Simulation summary

Ge₃PbSSeTe₂ [No. 8]
functional: DFT (r2SCAN)
remark: doubtful: the cell and its end members may not have kept one structure
enthalpy of mixing ΔH_mix from the Cm end members PbGe₃SSe₃ and PbGe₃STe₃: 3.922 meV per atom